{"compound": "trigonal Al2InAs3", "space_group": "P3m1", "method": "DFT (PBEsol)", "volume [Å³ per atom]": 25}
{"compound": "tetragonal Zn2HgS3", "space_group": "I-4m2", "method": "PBE0@PBE", "theoretical minimum vertical band gap [eV]": 2.720}